| compound | symmetry | case | theory | remark | result |
|---|---|---|---|---|---|
| (10-10)-oriented CoIr5 surface | P-62m, #189 | t_film = 8.1 Å | r2SCAN | not the ground state | electronic DOS in a window of about ±0.2 eV centered on the Fermi energy 1.213 states/eV per atom; spin polarisation of the electronic states near the Fermi level -16.17 %; largest local spin magnetic moment μ_spin 1.890 μ_B |
| (1 0 0)-oriented In3Ag2 surface | C2/m, #12 | t_film = 9.0 Å | PBEsol | - | electronic DOS in a window of about ±0.2 eV centered on the Fermi energy 0.410 states/eV per atom |
| AuV2S4 | Imm2, #44 | - | HSE06 | - | electronic DOS in a window of about ±0.2 eV centered on the Fermi energy 0.487 states/eV per atom |
| (0 0 1)-oriented Ta2Ti3C4 surface | C2/m, #12 | t_film = 13.0 Å | vdW-DF-C09 | - | electronic DOS in a window of about ±0.2 eV centered on the Fermi energy 0.528 states/eV per atom |
| (0001)-oriented Ta3Se4 surface | P63/m, #176 | t_film = 8.5 Å | HSE06 | - | electronic DOS in a window of about ±0.2 eV centered on the Fermi energy 0.438 states/eV per atom |
| PdCoGe2Si2 | R3m, #160 | - | PBEsol | - | electronic DOS in a window of about ±0.2 eV centered on the Fermi energy 0.245 states/eV per atom; Voigt–Reuss–Hill shear modulus 34.91 GPa; Young's modulus (Voigt–Reuss–Hill average) 96.83 GPa; elastic stiffness coefficient c11 194.4 GPa; elastic stiffness coefficient c12 110.1 GPa; elastic stiffness coefficient c13 122.9 GPa |
| (0 1 0)-oriented NbVO4 surface | Pbcn, #60 | t_film = 11.5 Å | PBEsol | doubtful: this method may have relaxed the cell to another structure than the given one | electronic DOS in a window of about ±0.2 eV centered on the Fermi energy 0.544 states/eV per atom |
| Ni2PtCo3 | - | slab model of the (001) surface, film thickness ~10 Å | PBEsol | - | electronic DOS in a window of about ±0.2 eV centered on the Fermi energy 1.284 states/eV per atom; largest local spin magnetic moment μ_spin 1.962 μ_B |
| (1 1 0)-oriented Ni2Pt2Co3Fe3 surface | P4mm, #99 | t_film = 7.9 Å | r2SCAN | - | electronic DOS in a window of about ±0.2 eV centered on the Fermi energy 0.641 states/eV per atom; spin polarisation of the electronic states near the Fermi level -56.60 %; largest local spin magnetic moment μ_spin 3.234 μ_B |
| (0 1 0)-oriented Ag2AsS3 surface | Imm2, #44 | t_film = 17.1 Å | r2SCAN | - | electronic DOS in a window of about ±0.2 eV centered on the Fermi energy 0.345 states/eV per atom |
| (1 0 0)-oriented Mo8W2Ta surface | C2/m, #12 | t_film = 11.2 Å | PBEsol | - | electronic DOS in a window of about ±0.2 eV centered on the Fermi energy 0.772 states/eV per atom |
| (11-20)-oriented Co7Ir surface | R-3m, #166 | t_film = 5.1 Å | PBEsol | - | electronic DOS in a window of about ±0.2 eV centered on the Fermi energy 1.215 states/eV per atom; spin polarisation of the electronic states near the Fermi level -50.02 %; largest local spin magnetic moment μ_spin 1.872 μ_B |
| (1 1 0)-oriented Fe4Mn3 surface | C2/m, #12 | t_film = 11.4 Å | HSE06 | - | electronic DOS in a window of about ±0.2 eV centered on the Fermi energy 0.386 states/eV per atom; spin polarisation of the electronic states near the Fermi level -36.95 %; largest local spin magnetic moment μ_spin 3.731 μ_B |
| (10-10)-oriented AgW6 surface | R-3, #148 | t_film = 10.3 Å | vdW-DF-cx | - | electronic DOS in a window of about ±0.2 eV centered on the Fermi energy 0.725 states/eV per atom |
| (10-11)-oriented Pb3Ca5 surface | P63/mcm, #193 | t_film = 13.0 Å | vdW-DF3-opt2 | - | electronic DOS in a window of about ±0.2 eV centered on the Fermi energy 0.466 states/eV per atom |
| MoCrAs2 | Pmc21, #26 | - | HSE06 | - | electronic DOS in a window of about ±0.2 eV centered on the Fermi energy 0.418 states/eV per atom |
| Ta7Nb | I4/mmm | (100) surface, 11.6 Å film | PBEsol | - | electronic DOS in a window of about ±0.2 eV centered on the Fermi energy 1.370 states/eV per atom |
| TaMoSe4 | Cm | sheet, 2 layers | rev-vdW-DF2 | - | electronic DOS in a window of about ±0.2 eV centered on the Fermi energy 0.228 states/eV per atom |
| Ga2Rh2Y | - | slab model of the (100) surface, roughly 8 angstroms thick, using the ordered phase's crystallographic axes | HSE06 | - | electronic DOS in a window of about ±0.2 eV centered on the Fermi energy 0.362 states/eV per atom |
| Sc2MgGe2 | P4/mbm, #127 | - | N12 | - | electronic DOS in a window of about ±0.2 eV centered on the Fermi energy 0.372 states/eV per atom |
| SnAuPd | I4mm, #107 | - | LDA | - | electronic DOS in a window of about ±0.2 eV centered on the Fermi energy 0.379 states/eV per atom; mean Fermi speed 8.983 10⁵ m/s |
| (1 0 0)-oriented ZnAuSrSi2 surface | I-4m2, #119 | t_film = 6.4 Å | PBEsol | - | electronic DOS in a window of about ±0.2 eV centered on the Fermi energy 0.408 states/eV per atom |
| (1 1 1)-oriented cubic Al3Ti surface | - | t_film = 6.8 Å | LDA | - | electronic DOS in a window of about ±0.2 eV centered on the Fermi energy 0.577 states/eV per atom |
| Nb2Hf2CN2 | Imm2, #44 | - | vdW-DF3-opt1 | - | electronic DOS in a window of about ±0.2 eV centered on the Fermi energy 0.387 states/eV per atom |